We ran MACE-MPA-0 (machine-learned potential) on monoclinic CsGa5S8 [C2/m] (remark: doubtful: it relaxed to a cell whose proportions differ from the given one's by over 8%; without LO-TO splitting) and found that its highest-frequency Γ mode without LO–TO splitting is 358 cm-1.

As measured, SnO2 (P42/mnm) has a band gap of 3.6 eV (n-type). When cubic tin dioxide [Pa-3] is calculated with LC-ωPBE, the calculated bandgap is 8.12 eV.

When tetragonal KAlSe2 [I4/mcm] is calculated with HSE06+BSE, the median photon energy of the optical transitions is 5.893 eV.

When rhombohedral KLiNb2O6 [R3] is calculated with PBEsol, the unit-cell edge length a is 5.299 Å, the lattice parameter c is 18.44 Å, the volumetric mass density is 3.642 g/cm³ and the mean NN distance is 1.980 Å.

We ran MEAM (force field) on orthorhombic CrCo [Pnma] and found that its average volume per atom is 11.3 Å³ per atom.

When monoclinic Ca4Al2Ge2AsP [Pm] (same cell size and shape as Sr4Al2Ge2AsP) is calculated with mTASK, the median photon energy of the optical transitions is 3.739 eV.

When orthorhombic SnGe5Pb2 [Pmm2] is calculated with HSE06, the D(E) averaged from about 0.2 eV below to about 0.2 eV above EF is 0.089 states/eV per atom.

When monoclinic potassium tetrachloroplumbate(II) [C2/m] is calculated with r2SCAN, the calculated minimum direct energy gap is 3.983 eV.

When tetragonal Ga2SbBi [P-4m2] is calculated with r2SCAN, the calculated bandgap is 0.00 eV.

When trigonal ZnCd5S2Te4 [P3m1] is calculated with PBEsol, the calculated minimum direct energy gap is 0.153 eV.

When rhombohedral CdGaAsSe [R3m] is calculated with PET-OMat-S (machine-learned potential), the second-order elastic constant C44 is 22.18 GPa, the VRH Poisson's ratio is 0.286, the longitudinal acoustic velocity (polycrystalline average) is 3.967 km/s, the speed of sound (shear waves, polycrystal) is 2.173 km/s and the Debye characteristic temperature from elastic data is 241.5 K.

We ran HSE12s on hexagonal CoReAs2 [P63/mmc] (remark: doubtful: it relaxed to a cell whose proportions differ from the given one's by over 8%) and found that its D(E) averaged from about 0.2 eV below to about 0.2 eV above EF is 0.277 states/eV per atom, its G_VRH is 78.40 GPa, its polycrystalline Young's modulus (Hill) is 207.3 GPa, its second-order elastic constant C11 is 248.2 GPa, its second-order elastic constant C12 is 151.9 GPa and its second-order elastic constant C13 is 168.7 GPa.

We ran PET-OMat-S (machine-learned potential) on monoclinic NiIrGe2 [P21/c] ((001) plane strained biaxially by -0.75%) and found that its average volume per atom is 14.7 Å³ per atom.

We ran r2SCAN+rVV10 on monoclinic CaOF [C2/m] ((001) plane strained biaxially by +3.6%) and found that its average volume per atom is 13.4 Å³ per atom.

When tetragonal MgSnSe2 [P4/nmm] is calculated with r2SCAN, the real refractive index (589 nm) is 3.986, the real refractive index (193 nm) is 1.646 and the imaginary part of the refractive index at 193 nm is 1.638.

When trigonal SrMgAg2In2 [P-3m1] ((0001) plane strained biaxially by +0.5%) is calculated with BLYP, the calculated bandgap is 0.00 eV.

We ran PET-OMat-S (machine-learned potential) on trigonal LaMnSbO6 [P312] ((0001) plane strained biaxially by -1%) and found that its strain-induced change in total energy is 2.255 meV per atom and its average in-plane stress (tensile positive) is -2.691 GPa.

When alpha-PbO2-type germanium dioxide ((010) plane strained biaxially by -2%) is calculated with LDA, the strain-induced change in total energy is 10.51 meV per atom and the average in-plane stress (tensile positive) is -9.256 GPa.

When Li2HgSiSe3Te [Cm] is calculated with HSE06, the calculated bandgap is 1.84 eV.

We ran PBEsol on orthorhombic silver metasilicate [P212121] (uniaxially strained by +1.6% along [010], zero transverse strain) and found that its average electron effective mass is 0.57 m_e.

When Pb2Zn2S3Se [R3m] is calculated with TASK, the calculated minimum direct energy gap is 2.013 eV.

We ran PBEsol on monoclinic Y4Ag4Se3STe4 [Pm] (under +1.8% shear between [001] and [010]) (remark: doubtful) and found that its average electron effective mass is 0.61 m_e.

We ran HSE06 on BiO2 [C2/c] (+3% biaxial strain in the (100) plane) (remark: doubtful: two programs disagree under PBEsol) and found that its strain-induced change in total energy is 9.416 meV per atom.

We ran r2SCAN on rhombohedral YSc4N5 [R-3m] (uniaxially strained by -2% along [1-100]) and found that its average volume per atom is 11.9 Å³ per atom.